DFT results

Calculations on Sr$_2$Ca$_2$Mg$_2$AsP$_3$ in Cm (+0.75% shear strain between [001] and [010]) with HSE06 yield a mean nearest-neighbor separation of 2.761 Å, a smallest first-neighbour distance of strontium of 3.107 Å and a maximum distance from Sr to its first-shell neighbors of 3.241 Å.

Calculations on ScHfIrAg in F$\bar{4}$3m (on the lattice of ScHfIrRh) with r²SCAN yield a mean nearest-neighbor separation of 2.804 Å and an average distance from the Ag site to its 8 nearest neighbors of 2.804 Å.